Calculated properties

| crystal | case | functional | remark | result |
|---|---|---|---|---|
| V_O near the Al2SiO5/GaN(0001) interface | d = 4.0 Å into a-Al2SiO5 from interface 1 (GaN Ga face (0001) / Al2SiO5), site bonded to 2×Al + 1×Si | HSE06 hybrid DFT | one site in one model; a metastable level; a nearby site is lower; a lower state of another sort isn't counted; includes a wider rearrangement of the stack; this method missed its lab check; includes rebonding | ET,vert(0→+1) − EV(GaN) 0.22 eV; relaxation energy after the vertical transition from charge 0 to +1 1.92 eV; ΔQ = (Σ mi ΔR_i²)^½ between charge states +1 and 0 16.2 amu^½ Å |
| N vacancy near the interface of SiO2 on polar GaN surfaces | 3.2 Å into the GaN from interface 2 (N-face (000-1) GaN against SiO2), site bonded to 4 Ga | HSE06 hybrid DFT | one site in one model; a metastable level; not converged with the cell's size; this method missed its lab check | ET,vert(+3→+2) − EV(GaN) 1.93 eV; relaxation energy after the vertical transition from charge +3 to +2 1.00 eV; ET,vert(+2→+3) − EV(GaN) 0.00 eV; relaxation energy after the vertical transition from charge +2 to +3 0.93 eV; ΔQ = (Σ mi ΔR_i²)^½ between charge states +3 and +2 3.9 amu^½ Å |
| V_N near the interface of coherently strained Al0.5Ga0.5N on GaN(0001) | in Al0.5Ga0.5N, 6.0 Å from interface 1 (GaN (0001), Ga face, against Al0.5Ga0.5N), 2 Al + 2 Ga neighbours | HSE06 hybrid DFT | one site in one model; one charge is only metastable; this method missed its lab check | ET,vert(-1→0) − EV(GaN) 2.86 eV; relaxation energy after the vertical transition from charge -1 to 0 0.79 eV; ΔQ = (Σ mi ΔR_i²)^½ between charge states 0 and -1 3.4 amu^½ Å |